Relaxed structures from a DFT study of the ligand transfer F* + AlCl(CH3)2 → CH3* + AlFCl(CH3), which hands CH3 to a top Hf atom (originally bonded to 5 F and 1 O) on amorphous HfO2 with 6.7 F per nm²

They can include metastable forms and reference structures, such as a clean host or a free molecule. Learned potentials proposed many of the starting structures, and made any amorphous part.

A slab (AlC2ClF8H12Hf28O55), relaxed in r2SCAN+rVV10 with the first 49 atoms held:
107
Lattice="11.0452 0 0 -0.3012 10.8186 0 0 0 30" pbc="T T F"
H 3.936 6.808 6
O 4.147 7.473 6.655
H 0.503 1.544 7.021
H 2.618 3.776 7.005
O 1.034 0.885 7.479
O 1.971 3.436 7.627
H 6.892 8.544 7.691
O 1.544 9.102 7.87
O 9.528 8.735 8.066
Hf 3.057 7.979 8.209
H 4.377 10.627 8.22
O 2.018 6.307 8.3
O 4.565 9.685 8.312
O 6.901 8.257 8.61
Hf -0.088 9.996 8.559
O 10.165 4.413 8.75
Hf 2.333 1.742 8.914
O 4.261 1.958 8.916
Hf 1.026 4.792 8.981
H 6.879 6.044 8.958
O 9.872 0.572 9.287
O 6.962 5.309 9.578
O 7.571 2.533 9.751
Hf 8.725 8.243 9.782
O 1.72 0.124 9.932
Hf 5.617 9.168 10.042
O 1.548 3.061 10.13
Hf 8.717 4.309 10.109
O 3.958 7.954 10.117
Hf 5.618 2.347 10.356
O 9.403 6.454 10.389
O 10.53 9.066 10.431
O 5.564 0.263 10.567
Hf 8.797 1.012 10.78
O 7.66 9.826 10.836
O 0.983 5.385 10.872
O 5.046 4.194 10.951
O 6.887 7.56 10.973
O 9.74 2.813 11.216
Hf 6.206 5.764 11.69
O 1.466 8.172 11.661
Hf 0.733 10.249 11.7
Hf -0.152 6.857 11.828
Hf 0.517 3.438 11.92
O 7.726 4.499 11.956
O 4.279 2.079 12.061
O 6.846 1.814 12.203
Hf 3.387 7.977 12.179
O 5.192 9.052 12.168
O 9.96 0.178 12.244
O 0.995 1.485 12.333
O 4.182 6.148 12.357
Hf 5.188 0.33 12.639
O 10.309 5.06 12.607
O 2.778 10.19 12.581
Hf 7.398 8.699 12.745
Hf 4.042 3.96 12.806
O 9.403 8.111 12.829
O 2.064 4.091 13.18
O 6.86 6.834 13.381
O 6.712 10.461 13.521
Hf 7.389 3.196 13.602
O 5.772 4.421 13.659
O 0.406 9.862 13.749
Hf 10.729 1.062 13.965
O 0.421 6.875 14.019
O -0.038 3.123 14.179
O 8.791 1.803 14.299
O 2.903 8.072 14.25
O 4.463 0.149 14.534
O 3.818 2.749 14.548
Hf 10.315 5.122 14.587
O 8.327 4.701 14.736
Hf 2.27 10.111 14.7
Hf 10.05 8.63 14.828
O 7.877 8.654 14.904
O 1.529 1.164 15.017
O 6.416 1.944 14.991
Hf 1.916 3.251 15.103
Hf 7.776 0.278 15.18
Hf 7.512 6.567 15.227
O 9.48 10.575 15.286
O 3.298 5.194 15.435
Hf 1.929 6.772 15.512
O 9.48 6.77 15.574
O 0.858 4.924 15.803
F 5.604 7.185 15.833
Hf 4.644 1.616 15.928
O 1.045 8.749 15.986
F 3.38 0.007 16.622
F 6.398 0.21 16.722
F 5.201 3.507 16.84
Hf 4.717 5.517 16.763
F 2.864 2.6 16.858
F 6.832 5.481 16.885
F 3.404 7.208 16.93
F 9.816 8.829 17.127
Al 0.417 8.848 17.671
Cl 0.783 6.748 18.159
H 1.152 0.405 18.416
C 4.156 5.355 18.868
C 0.913 10.243 18.897
H 3.154 4.921 18.957
H 1.944 10.123 19.237
H 4.852 4.691 19.393
H 4.132 6.322 19.375
H 0.273 10.262 19.782

A slab (CF7H9Hf28O55), relaxed in r2SCAN+rVV10 with the first 49 atoms held:
100
Lattice="11.0452 0 0 -0.3012 10.8186 0 0 0 30" pbc="T T F"
H 3.936 6.808 6
O 4.147 7.473 6.655
H 0.503 1.544 7.021
H 2.618 3.776 7.005
O 1.034 0.885 7.479
O 1.971 3.436 7.627
H 6.892 8.544 7.691
O 1.544 9.102 7.87
O 9.528 8.735 8.066
Hf 3.057 7.979 8.209
H 4.377 10.627 8.22
O 2.018 6.307 8.3
O 4.565 9.685 8.312
O 6.901 8.257 8.61
Hf -0.088 9.996 8.559
O 10.165 4.413 8.75
Hf 2.333 1.742 8.914
O 4.261 1.958 8.916
Hf 1.026 4.792 8.981
H 6.879 6.044 8.958
O 9.872 0.572 9.287
O 6.962 5.309 9.578
O 7.571 2.533 9.751
Hf 8.725 8.243 9.782
O 1.72 0.124 9.932
Hf 5.617 9.168 10.042
O 1.548 3.061 10.13
Hf 8.717 4.309 10.109
O 3.958 7.954 10.117
Hf 5.618 2.347 10.356
O 9.403 6.454 10.389
O 10.53 9.066 10.431
O 5.564 0.263 10.567
Hf 8.797 1.012 10.78
O 7.66 9.826 10.836
O 0.983 5.385 10.872
O 5.046 4.194 10.951
O 6.887 7.56 10.973
O 9.74 2.813 11.216
Hf 6.206 5.764 11.69
O 1.466 8.172 11.661
Hf 0.733 10.249 11.7
Hf -0.152 6.857 11.828
Hf 0.517 3.438 11.92
O 7.726 4.499 11.956
O 4.279 2.079 12.061
O 6.846 1.814 12.203
Hf 3.387 7.977 12.179
O 5.192 9.052 12.168
O 9.943 0.186 12.271
O 0.974 1.495 12.354
O 4.181 6.144 12.361
O 10.299 5.04 12.61
O 2.768 10.194 12.584
Hf 5.16 0.323 12.651
Hf 7.389 8.705 12.744
Hf 4.037 3.961 12.816
O 9.404 8.116 12.821
O 2.051 4.091 13.187
O 6.851 6.84 13.394
O 6.704 10.459 13.515
Hf 7.391 3.18 13.608
O 5.777 4.397 13.66
O 0.41 9.893 13.732
O 0.402 6.852 13.933
Hf 10.736 1.062 14.001
O 2.976 8.084 14.23
O 8.799 1.779 14.341
O -0.041 3.143 14.254
O 3.798 2.723 14.541
O 4.446 0.106 14.553
Hf 10.303 5.13 14.596
O 8.317 4.737 14.743
Hf 10.126 8.613 14.774
Hf 2.224 10.103 14.758
O 7.865 8.671 14.921
O 1.536 1.173 15.031
O 6.405 1.906 14.976
Hf 1.92 3.302 15.13
Hf 7.787 0.23 15.185
Hf 7.494 6.603 15.246
O 3.308 5.153 15.372
Hf 1.917 6.846 15.403
O 9.515 10.516 15.361
O 9.485 6.821 15.625
O 0.849 5.021 15.849
F 5.53 7.171 15.843
Hf 4.633 1.598 15.911
O 0.959 8.607 15.864
F 3.355 0.013 16.645
F 6.437 0.174 16.731
Hf 4.669 5.474 16.747
F 5.223 3.492 16.808
F 2.87 2.631 16.869
F 6.801 5.509 16.892
F 3.202 7.066 17.015
H 3.09 4.861 18.928
C 4.109 5.258 18.853
H 4.774 4.558 19.367
H 4.121 6.214 19.385
